r2SCAN+rVV10 shifted to the HSE06 gap predicts that Mn1 Rb2 S3 [Cmce, No. 64] has a n(0) of 2.77, a high-frequency dielectric constant ε_∞ of 7.67, a real part of the complex refractive index at 589 nm of 2.25, a long-wavelength birefringence of 0.717, an optical anisotropy Δn (589 nm) of 0.620 and a lowest photon energy with direct absorption coefficient α_dir ≥ 1 μm⁻¹ of 0.92 eV.